Calculated properties

With Boltzmann equation in the hybrid HSE06, we obtain for Ca3GaN3 in P63/m a proportion of lattice thermal conductivity due to interband phonon tunnelling at 300 K (Boltzmann transport, HSE06) of 3.77 %, a κL anisotropy (max/min) at 300 K from the HSE06 phonon BTE of 1.25, a lowest principal lattice thermal conductivity (LTC) at 300 K from an HSE06 phonon BTE calculation of 6.76 W/m-K, a HSE06 mean relative line width of the phonon modes at 300 K from the Peierls-Boltzmann equation of 1.56 % and a directionally averaged HSE06 κL at 300 K of 7.3 W/m-K.